Computed values

baddeleyite-type HfO₂, N–Sc defect pair (N_O–Sc_Hf), charge +1, spin 1/2, on the O site with 3 Hf at a mean 2.08 Å, about C1 symmetry, nucleus: Sc with 6 O at 2.05 to 2.26 Å and 1 N at 2.13 Å, part of the defect, 2.13 Å from the atom with the most spin
functional: DD-PBE0 on HSE06 geometries
remark: not checked against measurements
eQV_zz/h at the ⁴⁵Sc nucleus: 21.8 MHz